compound & symmetry & case & method & remark & result & measured \\
\hline
triclinic CuLi$_{4}$Mg$_{2}$Rb$_{5}$S$_{9}$TeZn$_{3}$ & #1 & - & r2SCAN meta-GGA & - & electronic permittivity by r2SCAN 4.14 & - \\
cubic Bi$_{3}$Li$_{3}$O$_{12}$Te$_{2}$ & #230 & - & r2SCAN meta-GGA & - & shear modulus 50 GPa; Young's modulus 131 GPa & - \\
Li5AlF8 & P63mc & - & r2SCAN meta-GGA & - & formation energy -3.37 eV per atom & - \\
AlMoO5 & C2/c & - & r2SCAN+U & - & formation energy -2.13 eV per atom & - \\
tetragonal AcCSi$_{2}$W$_{2}$ & #123 & - & r2SCAN meta-GGA & - & bulk modulus 171 GPa & - \\
RhCuGa2 & Cmme & (110) surface, sites: 1 & RPA, on RPBE's structures & - & adsorption energy of H in the RPA -0.22 eV & - \\
orthorhombic Cs$_{2}$MgSn (310) & #63 & - & r2SCAN meta-GGA & perhaps lowered by a distortion & surface energy 0.15 J/m² & - \\
tetragonal zirconium diphosphide & #140 & - & r2SCAN meta-GGA & - & density 4.84 g/cm³; cohesive energy 5.25 eV/atom; states at Fermi level 0.14 per eV per atom & ZrP2 (Pnma): density 5.098 g/cm³ (X-ray) \\
orthorhombic Al$_{2}$Cu$_{6}$HfSi$_{2}$Zn$_{2}$ & #71 & - & r2SCAN meta-GGA & - & formation energy -0.17 eV per atom & - \\
BiPO4 & I41/amd & - & r2SCAN meta-GGA & - & electronic permittivity by r2SCAN 3.93 & - \\
rhombohedral BF$_{7}$Hg$_{2}$ & #148 & - & HSE06+D3 & - & formation energy -2.06 eV per atom & - \\
trigonal B$_{8}$Cd$_{4}$SnZr$_{5}$ & #156 & - & r2SCAN meta-GGA & - & formation energy -0.71 eV per atom & - \\
trigonal molybdenum sulfide selenide (01$\bar{1}$5) & #156 & - & r2SCAN+rVV10 & may be polar & surface energy 1.13 J/m² & - \\
Rb3IrO5 & Cmcm & - & r2SCAN meta-GGA & - & formation energy -1.31 eV per atom & - \\
CaSe & P63/mmc & - & HSE06 hybrid DFT & - & calculated band gap 3.20 eV & CaSe (phase not stated): band gap 3.85 eV (2 K, indirect, X-Γ) \\
rhombohedral MgO$_{3}$Pd (0001) & #148 & - & r2SCAN+rVV10 & - & ionization energy 7.87 eV & - \\